Calculated properties

1. In2AlP3 (P-3m1), Ge substituting for Al, 1 in 4: vdW-DF-C09 N(E) within ~0.4 eV of EF 0.407 states/eV per atom
2. FeNiB (Ima2): LDA N(E) within ~0.2 eV of EF 0.783 states/eV per atom, spin polarisation in the vicinity of the Fermi level -40.57 %, maximum local spin moment 2.040 Bohr magnetons
3. Ge5SiP6 (Cm), two-dimensional crystal, 1L: HSE06@PBE theoretical VBM–CBM gap 2.36 eV
4. Ti2GeSi3 (C2), (100) surface, 8.5 Å film: vdW-DF-C09 (remark: doubtful: it includes the strain energy of another functional's geometry) surface energy 2.10 J/m²